Calculated properties

## rhombohedral holmium oxyfluoride(101̄1) surface, outermost layer F, subsurface Ho, from the bulk band edges
HSE06 hybrid DFT results
remark: 4f levels left out
ionization energy: 8.30 eV

## AlFe₄Sc(111) surface (F4̄3m, no. 216), outermost layer Fe, subsurface Al
r2SCAN meta-GGA results
vacuum work function: 3.72 eV

## alpha-quartz SiO2 (P3221), C on O's site next to Ga on Si's site
HSE06 hybrid DFT results
remark: C_O–Ga_Si can rearrange into a lower defect
binding energy (energy released on pairing) for (C_O–Ga_Si)⁰ formed from C_O¹⁺ + Ga_Si¹⁻: 2.64 eV
binding energy (energy released on pairing) for (C_O–Ga_Si)¹⁻ formed from C_O⁰ + Ga_Si¹⁻: 0.12 eV
binding energy (energy released on pairing) for (C_O–Ga_Si)²⁻ formed from C_O¹⁻ + Ga_Si¹⁻: -0.72 eV

## InMg₂AgSe₄(110) surface (Cm, no. 8), outermost layer Ag, subsurface Se, from the bulk band edges
HSE06 hybrid DFT results
ionization energy: 5.66 eV